First-principles data

According to rev-vdW-DF2, the band of the Si-O stretch of OH bonded to Hf and Si (one mode per cell) at the reacting site before the step O-Hf(OMe)3* + H2S → O-Hf(OMe)2(SH)* + MeOH (earlier: Hf(OMe)4 monomer binds at O-H and loses OMe as MeOH) on (101) surface of α-cristobalite SiO₂ with 4.9 Q³ silanols/nm² (A_cell = 1.6 nm²) has an average interatomic distance in the bonds that stretch of 1.679 Å.